Simulation summary

With transition-state theory on RPBE//r2SCAN+rVV10, we obtain for the reaction Ga-O-H* + ZnEt2 → Ga-O-ZnEt* + C2H6 (next cycle's ligand exchange; following O-H* + GaMe3 → O-GaMe2* + CH4 and then O-GaMe2* + H2O → O-GaMe(OH)* + CH4 and then O-GaMe(OH)* + H2O → O-Ga(OH)2* + CH4; the grafted Ga is bonded to one O and one OH of the surface) on α-cristobalite SiO2(101) with 4.9 single silanols per nm² (1.63 nm² cell) (remark: r2SCAN+rVV10 missed its lab check on barriers; the starting surface has a lower form) a lg(r/s⁻¹) per vacant site for reaction from the gas phase at 100 °C and 1 Torr of -16.2, a lg(r/s⁻¹) per vacant site for reaction from the gas phase at 200 °C and 1 Torr of -12.7, a lg(r/s⁻¹) per vacant site for reaction from the gas phase at 300 °C and 1 Torr of -10.4 and a lg(r/s⁻¹) per vacant site for reaction from the gas phase at 400 °C and 1 Torr of -8.7.